Cr2GaC MAX phase (P63/mmc) was studied in PBEsol+DMFT, where its largest lasting magnetic moment of any d shell in the paramagnetic regime equals 0.426 μB and its largest equal-time local magnetic moment of any d shell equals 1.980 μB.

Within HISS, ordered Sr₀.₈Ca₀.₂S(100) surface (I4/mmm, #139) (6.3 Å film) is found to have a calculated Eg^dir of 2.518 eV.

The neutral point defect Au_Pd in PdAuO₂ (P6₃/mmc, #194) (32-atom cell, from the pure elements) was studied in r²SCAN, where its E_f equals 1.64 eV.

A neutral O interstitial in La2YLuO6 (R3) (30-atom cell) was studied in HSE06, where its largest atomic shift in the host crystal equals 0.959 angstrom.

Within PBEsol, Rh₂CuAl₈ (C2/m, #12) is found to have a volume per atom of 14.9 Å^3/atom.

Within r²SCAN, the neutral point defect V_Zr in ZrFeZn₄ (F4̄3m, #216) (24-atom cell, from the pure elements) is found to have an E_f of 0.43 eV.

Within r²SCAN, Rh₃Pb (Fmmm, #69) is found to have a volume per atom of 15.8 Å^3/atom.

The neutral point defect Pt_Zn (9-fold site) in Pt₂Zn₃Sn₂ (P6₃/mmc, #194) (42-atom cell) was studied in HSE06, where its electronic density of states near the Fermi level (within about 0.4 eV) equals 0.240 states/eV per atom.